compound, space group, system, theory, remark, result, measured
MoBO4, I-4, -, PET-OMat-S (machine-learned potential), doubtful: it relaxed to a cell whose proportions differ from the given one's by over 8%, c44 11.84 GPa; Hill-averaged Poisson ratio 0.242; v_L (polycrystal) 3.294 km s⁻¹; transverse wave speed c_T in a polycrystalline solid 1.922 km s⁻¹; Debye temperature from elastic constants 256.1 K, -
hexagonal Hf6AlGaP, P-6, -, HSE06 hybrid DFT, -, formation energy -0.67 eV atom⁻¹, -
tetragonal La2Ni3ZnSb4, P-4m2, -, BLYP, -, computed band gap 0.00 eV, -
rhombohedral In4SbAs3Ge4S4, R3m, -, DFT (PBEsol), -, mean atomic volume 25.2 A^3/atom, -
orthorhombic Hf4Zr2FeAs2, Amm2, -, HSE12, -, mean atomic volume 18.9 A^3/atom, -
trigonal Mo3Co2NiSi3, P3m1, -, LAK, doubtful: it includes the strain energy of another functional's geometry, formation energy 0.22 eV atom⁻¹, -
orthorhombic Ga6AlPSb6, Imm2, "-3% biaxial strain in the (001) plane, other dimensions held", B3LYP+SOC, -, computed direct band gap 1.338 eV, -
rhombohedral Ca2AuO2I, R-3m, -0.75% biaxial strain in the (10-10) plane, DFT (PBEsol), -, mean atomic volume 20.7 A^3/atom, -
rhombohedral Sn5SiC4, R3m, at 2 GPa, r2SCAN+rVV10, -, volumetric strain -2.357 %, -
Bi3SbS3, P21/m, -2% biaxial strain in the (100) plane, r2SCAN meta-GGA, -, computed band gap 0.74 eV, -
tetragonal ReRu2Sb, I4/mmm, -, DFT-LDA, -, formation energy 0.41 eV atom⁻¹, -
monoclinic C8H20AuF6N4P, C2/m, at 4 GPa, HSE06+D3, doubtful, harmonic mean of the directional hole effective masses 2.601 m_e, -
tetragonal BeMg3S4, I-42m, on the lattice of BeCd3S4, DFT (PBEsol), -, computed band gap 3.22 eV, -
wolframite-type GaTaO4, -, -, SCAN+rVV10, -, median optical transition energy 8.859 eV, -
Hf4TiSe8Te2, P3m1, -, LAK, doubtful: it includes the strain energy of another functional's geometry, formation energy -1.27 eV atom⁻¹, -
monoclinic K3BSb2, C2/c, -, DFT (PBEsol), -, harmonic mean of the directional hole effective masses 0.629 m_e, -
orthorhombic V3WCo2Ge3, Amm2, -, SevenNet-l3i5 (machine-learned potential), doubtful: it relaxed to a cell whose proportions differ from the given one's by over 8%, Hill shear modulus 38.42 GPa; Young's modulus (Voigt–Reuss–Hill average) 108.1 GPa; Hill-averaged Poisson ratio 0.407; v_L (polycrystal) 5.216 km s⁻¹; transverse wave speed c_T in a polycrystalline solid 2.061 km s⁻¹; Debye temperature from elastic constants 290.5 K, -
rhombohedral Ni2CoTaO6, R3, -, r2SCAN meta-GGA, -, unit cell dimension a 5.040 Å; c-axis lattice parameter 13.93 Å; ρ 7.372 g/cm3; avg. NN distance r_NN 1.944 Å, -
monoclinic K2CeAg2S4, C2/m, -3% uniaxial strain along [001], PET-OMat-S+D3(BJ) (machine-learned potential), -, mean atomic volume 23.3 A^3/atom, -
ZrW2AlC2, P63/mmc, on the lattice of TiW2AlC2, DFT (PBEsol), -, mean density of states in a window of roughly ±0.4 eV centred on E_F 0.392 states/eV per atom, -
monoclinic Al2SeSCl2, Pm, -1.2% uniaxial strain along [010], r2SCAN+D3(BJ), -, computed band gap 4.12 eV, -
orthorhombic Pt3GeS4, Pmm2, -, HSE06 hybrid DFT, -, formation energy -0.07 eV atom⁻¹, -
Rb2TiClBr5, I4mm, on the lattice of Rb2ZrClBr5, r2SCAN0, -, computed band gap 3.77 eV, -
Nb3Zr2W3, Immm, -, r2SCAN meta-GGA, -, mean density of states in a window of roughly ±0.2 eV centred on E_F 1.001 states/eV per atom, -
cubic Ge7C, P-43m, -, r2SCAN meta-GGA, -, formation energy 0.30 eV atom⁻¹, -
BaSrCaFeO6, F-43m, -, DFT (PBEsol), -, net magnetization 0.40 Bohr magnetons per atom, -
hexagonal BaPb3O4, P-62c, -, DFT (PBEsol), -, electron band mass 0.32 m_e, -
β-BBO (BaB2O4), -, +2% uniaxial strain along [0001], r2SCAN meta-GGA, -, static dielectric constant 7.8, "unstrained BaB2O4 (R3c): static permittivity = 6.7 (single crystal, in the basal plane, low frequency)"
SrBr2, P63/mmc, -, HSE06 hybrid DFT, -, computed direct band gap 3.957 eV, -
tetragonal K2HgSiSe4, I-42m, -, MACE-MPA-0+D3(BJ) (machine-learned potential), without LO-TO splitting, highest-frequency Γ mode without LO–TO splitting 381 cm-1, -
Zn3PbTe4, P-43m, -, r2SCAN meta-GGA, doubtful: the gap is so narrow that the bands may be inverted, harmonic mean of the directional hole effective masses 0.515 m_e, -
tetragonal TaNbAu8, P4/m, -, DFT-LDA, doubtful: it includes the strain energy of another functional's geometry, formation energy -0.03 eV atom⁻¹, -